Compound & Symmetry & Method & Shear modulus μ [GPa] & Elastic modulus (E) [GPa] \\
\hline
Lu₃TaO₇ & #2 & r2SCAN & 89 & 229 \\
AuAl & #62 & r2SCAN & 25 & 71 \\